First-principles data

With r2SCAN, we obtain for KSi2O3N (P6322) a conduction-band density-of-states effective mass of 0.48 mₑ, an electron effective density of states (Nc) at 300 K of 8.3e+18 cm⁻³, an energy distance from the lowest conduction band to the next of 1.65 eV, an effective mass (holes) of 2.6 mₑ, a hole DOS mass mdh of 7.9 mₑ and a valence-band effective DOS at 300 K of 5.6e+20 cm⁻³. Calculations on Pt3Pd2Mg2 (#12) with r2SCAN yield a K0 of 164 GPa. Calculations on KP2TeO8 (#147) with r2SCAN yield a conduction-band density-of-states effective mass of 1.3 mₑ, an electron effective density of states (Nc) at 300 K of 3.7e+19 cm⁻³, an energy separation to the next conduction band of the same spin of 4.46 eV, a separation between the spin-up and spin-down conduction band minima of 4.08 eV, an effective mass (holes) of 11 mₑ and a hole DOS mass mdh of 13 mₑ. Calculations on Sn3Pd4ScLa2 (#115) with r2SCAN yield an interband part of Im ε(ω) at a photon energy of 0.5 eV of 62, an interband part of Im ε(ω) at a photon energy of 0.75 eV of 49, an interband part of Im ε(ω) at a photon energy of 1 eV of 27, an interband part of Im ε(ω) at a photon energy of 1.25 eV of 24, an interband part of Im ε(ω) at a photon energy of 1.5 eV of 19 and an interband part of Im ε(ω) at a photon energy of 2 eV of 12. With HSE06, we obtain for RhGeTe (P21) a calculated band gap Eg of 0.42 eV. Calculations on YMn3B4O12 (#146) with r2SCAN+U yield an energy above the ground-state hull of 28 meV per atom and a calculated density of 4.10 g cm⁻³. With r2SCAN+rVV10, we obtain for C11H12Cl2N2OS2 (#2) a C–H nearest-neighbor distance of 1.08 Å, a C–O nearest-neighbor distance of 1.23 Å, a C–N nearest-neighbor distance of 1.29 Å, a closest C–C contact distance of 1.39 Å, a C–Cl nearest-neighbor distance of 1.72 Å and a C–S nearest-neighbor distance of 1.74 Å. With r2SCAN, we obtain for Np2PaNa3S6 (#12) an E_form of -1.85 eV/atom.